First-principles data

We ran TM on FeCo2PtN (P4/mmm, No. 123) and found that its density of states within about 0.2 eV of the Fermi level is 0.592 states/eV per atom, its spin polarisation near the Fermi level is -59.68 % and its largest spin moment on one atom is 2.742 μB.
When rhombohedral BaTiO3 (+1% biaxial strain in the (10-10) plane) is calculated with GGA-PBEsol, the energy relative to the unstrained cell is 1.498 meV/atom and the mean in-plane stress, positive in tension is 2.120 GPa.